Crystal; Functional; net spin moment [μB per atom]
GaP; B3LYP; 0.00